Simulation summary

At the DFT-PBEsol level, Hf₂Sb [Fmmm, No. 69] shows a DOS near E_F (about ±0.4 eV) of 0.635 states/eV per atom.
According to DFT (r2SCAN), NiAgCu₂Al₆ (010) [Cm, No. 8] (6.2 Å slab) has a surface energy per unit area of 1.23 J/m^2.
At the hybrid DFT (HSE06) level, a neutral As vacancy in Cd3AsI3 [Pm] (28-atom cell) (remark: doubtful: a hybrid seldom loses a moment, so this one has probably kept a false state from its start) shows a calculated maximum gap around the Fermi energy of 1.424 eV, a calculated energy gap between occupied and unoccupied states of 0.000 eV, a total spin moment m_s of the cell of 0.000 Bohr magnetons and a maximum local spin moment of 0.000 Bohr magnetons.
According to DFT-PBEsol, HfZr₂TiN₄ [P-6m2, No. 187] (remark: without LO-TO splitting) has a top zone-centre optical mode of 667 cm^-1.
At the DFT-PBEsol level, the Pt_Au defect (site 3 of 4) in Pd₃Au₇ [C2/m, No. 12] (doped with 14.3% platinum) shows a DOS near E_F (about ±0.4 eV) of 0.629 states/eV per atom.
According to mBJ, GaB₄As₅ [Cm, No. 8] has a calculated maximum gap around the Fermi energy of 0.926 eV and a calculated energy gap between occupied and unoccupied states of 0.926 eV.
According to PET-OMat-S (machine-learned potential), the (100) surface of Cd3SnSe4 [I-42m] (9.4 Å film) has a surface energy per unit area of 0.52 J/m^2.
At the hybrid DFT (HSE06) level, the W_Sc defect in ScZrTe [P4/nmm, No. 129] (1 in every 8 substituted) shows a DOS near E_F (about ±0.4 eV) of 0.516 states/eV per atom.